With scalar-relativistic r2SCAN, we obtain for a neutral Fe atom interacting with a neutral I atom in vacuum (lowest electronic state found, classical scattering by the repulsive part of the potential, I striking Fe at rest, by laboratory energy) (remark: not checked against measurements) a S<sub>n</sub> at 327 eV of 621 eV Å², a S<sub>n</sub> at 982 eV of 1170 eV Å², a S<sub>n</sub> at 3272 eV of 2090 eV Å² and a S<sub>n</sub> at 9817 eV of 3320 eV Å².

With r²SCAN, we obtain for Mg at the Σ5 (001) twist grain boundary in fcc Cu (substituting for Cu, 1.56 solute atoms per nm²) a d<sub>min</sub>(Mg-Cu) of 2.66 Å, a net atomic charge of the Mg solute from Bader analysis of 1.59 e and a normal expansion relative to the clean grain boundary of 0.07 Å.

With HSE06, we obtain for a self-trapped-hole peroxide center with net charge +2 in amorphous In-Zn mixed oxide ([In]:[Zn] = 1:3) (on atoms within a few Å of an O site at the top of the valence band, originally bonded to Zn at 1.91 Å, Zn at 1.93 Å, Zn at 1.97 Å, Zn at 2.18 Å) (remark: a learned potential made the glass; not checked against measurements, and a related check on crystals missed; one site in one model) a transition level ε(+2/0) measured down from the CBM of 1.14 eV and a transition level ε(+2/0) measured from the VBM of 0.94 eV.

Calculations on an O atom (bonded to 2 In and 2 Zn at 2.01 to 2.29 Å) in amorphous multicomponent oxide with In, Ga and Zn cations in a mole ratio of 5:1:6 (defect-free, quenched sample 3) with r²SCAN (remark: such values missed their lab check; a learned potential made the glass) yield a ¹⁷O quadrupolar coupling constant C_Q of -3.23 MHz and an asymmetry η<sub>Q</sub> of the quadrupole coupling tensor of 0.67.

With transition-state theory on r2SCAN+rVV10, we obtain for pyrrole adsorbed on methylated a-SiO<sub>2</sub> representing SiOCH, with surface densities of 2.8 nm⁻² for Si-CH<sub>3</sub> and 1.4 nm⁻² for OH (1.45 nm² cell, gas at 10 Pa) (remark: not checked against measurements; one patch of a glass that a learned potential made; the slab may have a lower form) a log10 of the equilibrium site occupancy (fraction of sites) by the intact molecule at 250 °C, neglecting reactions of -6.1.

Calculations on a neutral Y atom interacting with a neutral Re atom in vacuum (lowest electronic state found, relative to the separate atoms) with scalar-relativistic ωB97M-V (remark: not checked against measurements) yield an energy relative to the separated atoms at R = 0.35 Å of 9870.6 eV, an energy relative to the separated atoms at R = 0.4 Å of 6782.9 eV, an energy relative to the separated atoms at R = 0.45 Å of 4767.8 eV, an energy relative to the separated atoms at R = 0.5 Å of 3372.2 eV, an energy relative to the separated atoms at R = 0.6 Å of 1776.4 eV and an energy relative to the separated atoms at R = 0.7 Å of 1014.7 eV.

With LAK + Landauer transport, we obtain for Mo substituting for Ru at the Σ5 (310)[001] symmetric tilt grain boundary in CsCl-type RuAl (1.18 solute atoms per nm²) (remark: the same calculation in r2SCAN missed its lab check on pure metals' clean boundaries; may not be converged) a Δγ<sub>GB</sub> (specific resistance change from the clean GB) of 0.14 fΩ m², an area-normalized resistance of 2.71 fΩ m², a R̄ of 77.9 % and a Landauer conductance per unit area of 0.2874 ×10¹⁵ S/m².

With transition-state theory with Eckart tunneling on ωB97M-V//ωB97X-D3(BJ), we obtain for the gas-phase silylation reaction Zn(C<sub>2</sub>H<sub>5</sub>)<sub>2</sub> + SiH<sub>2</sub>Cl<sub>2</sub> → Zn(SiHCl<sub>2</sub>)(C<sub>2</sub>H<sub>5</sub>) + C<sub>2</sub>H<sub>6</sub> (remark: not checked against measurements) a base-10 logarithm of the limiting high-pressure rate constant k<sub>∞</sub> in cm³ molecule⁻¹ s⁻¹ at 100 °C of -35.8, a base-10 logarithm of the limiting high-pressure rate constant k<sub>∞</sub> in cm³ molecule⁻¹ s⁻¹ at 200 °C of -31.5, a base-10 logarithm of the limiting high-pressure rate constant k<sub>∞</sub> in cm³ molecule⁻¹ s⁻¹ at 300 °C of -28.6 and a base-10 logarithm of the limiting high-pressure rate constant k<sub>∞</sub> in cm³ molecule⁻¹ s⁻¹ at 400 °C of -26.6.

With r²SCAN, we obtain for an O atom (bonded to 1 In, 1 Ga and 2 Zn; 2.65 Å from the defect) at an O vacancy holding one H (charge -1; as H on metal; the missing O was bonded to 1 In, 2 Ga and 1 Zn; nearest metals Ga at 1.3 Å, In at 1.7 Å, Zn at 2.7 Å, Ga at 3.1 Å and Zn at 3.3 Å) in amorphous multicomponent oxide with In, Ga and Zn cations in a mole ratio of 2:1:3 (remark: not checked against measurements; a learned potential made the glass; metals trap two of the electrons, and in HSE06 such forms are almost never as stable as charge +1; without the cell's charged background, about 0.2 eV higher per unit of positive charge; with the core hole its sign may differ) an O 1s XPS binding energy shift (initial-state approximation) referenced to the mean of all O sites in the defect-free film of 0.06 eV and an initial-state ΔBE(O 1s) vs. the same atom without the defect of -0.24 eV.

With HSE06 on r2SCAN geometries, we obtain for an O atom (bonded to 3 Ga and 1 Zn; 2.75 Å from the defect) at an O vacancy (charge +2; the missing O was bonded to 2 Ga and 2 Zn; nearest metals Ga at 2.2 Å, Ga at 2.4 Å, Zn at 2.5 Å, Zn at 2.7 Å and Ga at 3.0 Å) in amorphous gallium-zinc oxide (5:1 Ga:Zn) (remark: such values missed their lab check; a learned potential made the glass; includes a lasting rearrangement of the glass; the sign means little, as η is near 1) a ¹⁷O quadrupolar coupling constant C_Q of -1.38 MHz.

Calculations on Mo(CO)6 adsorbed on a full inhibitor layer of pivalic acid (bound by tBuCOOH → C5H9O* + O* + ½ H2; 2.6 per nm²) on pristine Mo(110) (1.54 nm² cell) with transition-state theory on optB88-vdW//r2SCAN+rVV10 (remark: not checked against measurements; with estimated vibrations) yield a log10 of the first-order rate constant for molecular desorption in s⁻¹ at 150 °C of 11.4, a log10 of the first-order rate constant for molecular desorption in s⁻¹ at 250 °C of 12.4 and a log10 of the first-order rate constant for molecular desorption in s⁻¹ at 350 °C of 13.0.

With LAK on r2SCAN geometries, we obtain for an In atom (bonded to 5 O at 2.05 to 2.22 Å) in amorphous multicomponent oxide with In, Ga and Zn cations in a mole ratio of 4:2:3 (defect-free, quenched sample 3) (remark: such values missed their lab check, which had only other elements; a learned potential made the glass) a ¹¹⁵In quadrupolar coupling constant C_Q of 205 MHz.

With PBE0-D3(BJ) on a saddle from the learned potential OrbMol-v2, we obtain for the gas-phase ligand exchange Ga(CH3)3 + Zn(C2H5)2 → Ga(C2H5)(CH3)2 + Zn(C2H5)(CH3) (remark: not checked against measurements; DFT didn't confirm this saddle) a relative electronic energy ΔE of the singlet TS (separated reactants as zero) of -25.8 kJ mol⁻¹.

Calculations on ZrO<sub>2</sub> (polar orthorhombic, No. 29) doped with Ba and W on 6.25% and 6.25% of the cation sites respectively (stress-free, one quasi-random Zr28Ba2W2O64 cell, single domain, axis 1 the long one and 3 along the polarization as counted from fluorite) with LDA (remark: not checked against measurements) yield an elastic stiffness coefficient c11 (Voigt notation) of 329 GPa, an elastic stiffness coefficient c22 (Voigt notation) of 351 GPa, an elastic stiffness coefficient c33 (Voigt notation) of 322 GPa, an elastic stiffness coefficient c23 (Voigt notation) of 139 GPa, an elastic stiffness coefficient c13 (Voigt notation) of 114 GPa and an elastic stiffness coefficient c12 (Voigt notation) of 146 GPa.

With rev-vdW-DF2, we obtain for Si<sub>3</sub>H<sub>8</sub> adsorbed on the Si-terminated TaSi<sub>2</sub>(10-12) surface pre-covered by 9.2 Cl nm⁻² (1.53 nm² cell) (remark: the surface itself rearranges; it may split as it lands; may include a further rebuilding of the surface; the layer is metastable) a largest Si-H bond length inside the adsorbate of 1.50 Å and a length of the Si–Si bond in the adsorbed state of 2.35 Å.

With r²SCAN, we obtain for the complex formed by C at the Al position and the O self-interstitial in alpha-aluminum oxide (charge +1, C1 symmetry, atom: the defect's C, with 4 O as neighbours) an Einstein frequency along the stiffest axis (all other atoms fixed) of 1013 cm⁻¹, a single-atom vibrational frequency along the axis of intermediate stiffness with all other atoms frozen of 953 cm⁻¹ and an Einstein-oscillator wavenumber ν̃_E for one atom vibrating along its axis of smallest force constant in an otherwise rigid lattice of 937 cm⁻¹.